Simulation summary

With rev-vdW-DF2, we obtain for BaCuInSn (space group R3m) (on the lattice of BaPdInSn) a density of states within about 0.2 eV of the Fermi energy of 0.545 states/eV per atom and a ⟨v$_{F}$⟩ of 4.172 10⁵ m/s.
Calculations on Al$_{7}$InN$_{5}$P$_{3}$ (space group Pm, #6) with r2SCAN yield a P–neighbour distance averaged over the 4 closest atoms of 2.278 Å.
Calculations on Cl$_{3}$PZn$_{3}$ (space group Pm, #6) with PET-OMat-S (machine-learned potential) yield a mean atomic volume of 25 Å³ per atom.
With HSE06, we obtain for the thallium iridium telluride TlIrTe$_{2}$ (space group P$\bar{3}$m1, #164) a mean atomic volume of 28 Å³ per atom.
Calculations on CsWBr6 (space group R-3m) (+4.5% biaxial strain in the (0001) plane, other dimensions held) with r2SCAN yield a density of states within about 0.2 eV of the Fermi energy of 1.472 states/eV per atom, a strain energy E$_{s}$ of 8.356 meV atom⁻¹ and a mean in-plane normal stress in the tension-positive convention of 0.631 GPa.
With PBEsol, we obtain for B4NPAs2 (space group P-4m2) a heat of formation of 0.0 eV atom⁻¹.
Calculations on SSeSnSr (space group P4/mmm, #123) (on the lattice of SrPbSSe) with r2SCAN yield a frequency of the lowest Γ-point optical mode (negative values denote imaginary frequencies) of -141.8 cm-1.
With PET-MAD-S 1.6 (machine-learned potential), we obtain for CaMgPd6 (space group P4/mmm) a mean atomic volume of 16 Å³ per atom.
With PET-OMAD-S (machine-learned potential), we obtain for the barium tantalum niobium oxide Ba$_{2}$TaNbO$_{6}$ (space group Fm$\bar{3}$m, #225) a polycrystalline shear wave velocity of 3.434 km s⁻¹ and an elastic-constant Debye temperature T$_{D}$ of 477.7 K.
With PBEsol, we obtain for Cd$_{2}$Pb$_{4}$S$_{3}$Se$_{3}$ (space group C2/m, #12) (+0.75% uniaxial strain along [010]) a mean atomic volume of 25 Å³ per atom.
Calculations on GeSi$_{4}$Sn (space group P3m1, #156) (at 2 GPa) with PET-OMAD-S (machine-learned potential) yield a mean atomic volume of 22 Å³ per atom.
With rVV10, we obtain for Br$_{2}$O$_{4}$Sr (space group Ccce, #68) a mean atomic volume of 17 Å³ per atom.